Simulation summary

Formula	Symmetry	Case	Method	Remark	Si-29 contact hyperfine constant [MHz]	²⁹Si anisotropic hyperfine parameter b (with A∥ = a + 2b) [MHz]
4H-CSi	-	complex formed by silicon-site vanadium and silicon-site aluminum, 4H polytype, charge -1, spin 1/2, on the hexagonal site of Si and the quasi-cubic site of Si, about Cs symmetry, nucleus: Si with 4 C at 1.84 to 1.90 Å, 3.11 Å from the atom with the most spin, mean of 2 alike	PBEsol on HSE06 geometries	the isotropic part lacks core polarization	-34.8	-1.64
diamond cubic Si	Fd-3m	Au on Si's site next to Ge on Si's site, charge 0, spin 3/2, about C3v symmetry, nucleus: Si with 4 Si at 2.36 Å, 5.94 Å from the atom with the most spin, mean of 6 alike	PBEsol on HSE06 geometries	the ground state is unsure; the isotropic part lacks core polarization	-7.56	-1.47
beta-N4Si3	-	O_i-Mg_Si complex, charge -1, spin 1/2, about Cs symmetry, nucleus: Si with 4 N at 1.72 to 1.75 Å, 2.76 Å from the atom with the most spin	DD-PBE0 on HSE06 geometries	the isotropic part lacks core polarization	1.74	-0.57
zinc-blende GeSi	F-43m	Cr_i center, an ordered alloy, charge +1, spin 5/2, about Td symmetry, nucleus: Si with 4 Ge at 2.39 to 2.47 Å and 1 Cr at 2.51 Å, 2.51 Å from the atom with the most spin, mean of 4 alike	HSE06 hybrid DFT	the isotropic part lacks core polarization	8.86	0.42